Simulation summary

(0001)-oriented β-Si3N4 covered by NH2 and NH species at respective areal densities of 6.0 and 6.0 per nm², etch step (*N)2(*NH)Si(OH) + H2O(g) + NH3(g) → (*N)2Si(OH)2···*NH2 + NH3(g) (H2O adding across the Si-N back bond (to *NH), with NH3 as the proton's relay), periodic slab with a lateral area of 1.50 nm² / RPBE//r²SCAN+rVV10 (remark: not checked against measurements; a better way to the gas may need less) / E_des of the gaseous product 0.03 eV
α-cristobalite SiO2(101) slab with 4.9 single Si–OH groups per square nanometer of surface, reaction O-AlEt2* + H2O2 → O-AlEt(OOH)* + C2H6 (co-reactant's ligand exchange; following O-H* + AlEt3 → O-AlEt2* + C2H6; the grafted Al is bonded to one O and one OH of the surface), periodic cell with a 1.63 nm² cross section / HSE06-D3(BJ)//r²SCAN+rVV10 with a ωB97M-V cluster correction (remark: not checked against measurements; includes a rearrangement after desorption) / energy of desorption of the volatile reaction product -0.07 eV
hydroxylated β-Ga2O3(010) with a terminal-OH coverage of 5.8 per nm² and a bridging-OH coverage of 5.8 per nm², reaction O-Sn(NMe2)3* + H2O → O-Sn(NMe2)2(OH)* + HNMe2 (co-reactant's ligand exchange; following O-H* + Sn(NMe2)4 → O-Sn(NMe2)3* + HNMe2; the grafted Sn is bonded to one O and one OH of the surface), 1.37 nm² slab cell / ωB97M-V//r²SCAN+rVV10 (remark: not checked against measurements; includes a rearrangement after desorption; the reference surface relaxed to a lower form) / desorption energy of the volatile product -0.19 eV